{"formula": "bare Si0.5Ge0.5(100), with buckled dimers (p(2×2)) versus amorphous SiO2 with 4.1 OH per nm²", "case": "initial uptake of GeCl4 with no inhibitor, at 10 Pa precursor", "xc": "transition-state theory on optB88-vdW//r2SCAN+rVV10 (no better than guessing on published processes)", "remark": "r2SCAN+rVV10 missed its lab check on sticking probabilities; first steps on ideal surfaces, not a film's selectivity; one patch of a glass that a learned potential made; the reference surface relaxed to a lower form; the slab has a lower form; this approach missed its lab check on selectivity; uptake on SiO2 may be too high", "log10 of the uptake rate on bare SiGe over that on SiO2 (400 °C)": 5.6, "log10 of the uptake rate on bare SiGe over that on SiO2 (500 °C)": 5.0, "log10 of the uptake rate on bare SiGe over that on SiO2 (600 °C)": 4.6}